Q: What does PET-MAD-S 1.6 (machine-learned potential) give for a neutral H interstitial in LaRuGe (P4/nmm) (24-atom cell, from the pure elements)?
A: The defect formation enthalpy ΔH_f is -0.65 eV.

Q: What does DFT-r2SCAN give for the (100) facet of triclinic Au₅BiS₄ (P-1) (8.1 Å film)?
A: The conduction band minimum below the vacuum level is 4.38 eV.